Ca2Pt3ZnSi4 (P-4m2), neutral Si interstitial, 40-atom cell
functional: r2SCAN
maximum displacement of a host atom from its unrelaxed position: 2.233 Å

monoclinic FeMn2S4 (Cm), point defect Fe_i^0, 28-atom supercell
functional: PBEsol
maximum displacement of a host atom from its unrelaxed position: 1.944 Å

monoclinic CdHg2S2Se (C2), point defect Cu_i^0, 24-atom supercell
functional: r²SCAN+D3(BJ)
maximum displacement of a host atom from its unrelaxed position: 0.628 Å

PtAu15 (P-6m2), neutral N interstitial, 32-atom cell
functional: r2SCAN
maximum displacement of a host atom from its unrelaxed position: 0.416 Å